{"formula": "AgCs₂S₃TeV", "sg": "No. 9", "case": "neutral missing Ag atom, Ag-rich", "xc": "r2SCAN+rVV10", "defect formation energy [eV]": 1.2}
{"formula": "B₃Li₃O₁₂Te₂", "sg": "No. 230", "case": "neutral missing O atom, O-rich", "xc": "r2SCAN", "defect formation energy [eV]": 2.2}
{"formula": "Ca₄Mg₂S₃Sb₂", "sg": "No. 164", "case": "neutral missing S atom, S-rich", "xc": "r2SCAN+rVV10", "defect formation energy [eV]": 5.3}
{"formula": "GeMg₂O₄", "sg": "No. 91", "case": "neutral missing O atom, O-rich", "xc": "r2SCANh", "defect formation energy [eV]": 5.9}
{"formula": "Co₈CrMn₇S₁₆", "sg": "No. 81", "case": "neutral missing S atom, S-rich", "xc": "r2SCAN", "defect formation energy [eV]": 4.1}
{"formula": "LaNiO2", "sg": "P4/mmm", "case": "neutral O vacancy, O-rich", "xc": "r2SCAN", "defect formation energy [eV]": 4.9}
{"formula": "CaIn₂O₄", "sg": "No. 227", "case": "neutral missing O atom, O-rich", "xc": "r2SCAN", "defect formation energy [eV]": 4.8}
{"formula": "ordered In₀.₅Ga₀.₅As", "sg": "No. 122", "case": "neutral missing In atom, In-rich", "xc": "r2SCAN+rVV10", "defect formation energy [eV]": 3.6}
{"formula": "Hf₁₃Mo₃N₁₆", "sg": "No. 160", "case": "neutral missing N atom, N-rich", "xc": "r2SCAN", "defect formation energy [eV]": 1.8}
{"formula": "Al₂NiPdSi₂", "sg": "No. 115", "case": "neutral missing Ni atom, Ni-rich", "xc": "r2SCAN", "defect formation energy [eV]": 2.1}
{"formula": "beta-GaSe", "case": "neutral missing Se atom, Se-rich", "xc": "r2SCAN+D4", "defect formation energy [eV]": 3.2}
{"formula": "GeScTe₃", "sg": "No. 148", "case": "neutral missing Ge atom, Ge-rich", "xc": "r2SCAN+rVV10", "defect formation energy [eV]": 1.9}
{"formula": "InRhY", "sg": "No. 189", "case": "neutral missing In atom, In-rich", "xc": "r2SCAN", "defect formation energy [eV]": 2.3}
{"formula": "AgBa₄GeHgSb", "sg": "No. 123", "case": "neutral missing Ag atom, Ag-rich", "xc": "r2SCAN", "defect formation energy [eV]": -0.1}
{"formula": "Cu₆La₇O₂₁Rh", "sg": "No. 148", "case": "neutral missing O atom, O-rich", "xc": "r2SCAN", "defect formation energy [eV]": 1.4}
{"formula": "Ba8Nb7O24", "sg": "P3m1", "case": "neutral O vacancy, O-rich", "xc": "r2SCAN", "defect formation energy [eV]": 4.9}
{"formula": "La₃MnSi₅", "sg": "No. 43", "case": "neutral missing Mn atom, Mn-rich", "xc": "r2SCAN", "defect formation energy [eV]": 0.2}
{"formula": "Al5O6(AsO4)", "sg": "Pmn21", "case": "neutral O vacancy, O-rich", "xc": "r2SCAN", "defect formation energy [eV]": 2.5}
{"formula": "AlO₆TaYb₂", "sg": "No. 14", "case": "neutral missing Ta atom, Ta-rich", "xc": "r2SCAN", "defect formation energy [eV]": 0.1}
{"formula": "In₂N₃Ta₂Ti₂", "sg": "No. 166", "case": "neutral missing In atom, In-rich", "xc": "r2SCAN", "defect formation energy [eV]": 0.7}
{"formula": "Mo₃Na₂Se₄", "sg": "No. 2", "case": "neutral missing Se atom, Se-rich", "xc": "r2SCANh", "defect formation energy [eV]": 3.4}
{"formula": "Al₃Cu₂Pd", "sg": "No. 164", "case": "neutral missing Cu atom, Cu-rich", "xc": "r2SCAN", "defect formation energy [eV]": 0.2}
{"formula": "HfNb3N6", "sg": "P21/m", "case": "neutral N vacancy, N-rich", "xc": "r2SCAN", "defect formation energy [eV]": 1.0}
{"formula": "In₅IrSm₃", "sg": "No. 189", "case": "neutral missing In atom, In-rich", "xc": "PBEsol", "defect formation energy [eV]": 1.7}